Calculated properties

| Crystal | System | Method | Remark | Quadrupole coupling C_Q of ¹⁷O [MHz] |
|---|---|---|---|---|
| amorphous InGaZnO4 | O atom (bonded to 3 In and 1 Ga at 2.07 to 2.27 Å), defect-free, quenched sample 8 | LAK on r²SCAN geometries | such values missed their lab check; a learned potential made the glass | -2.21 |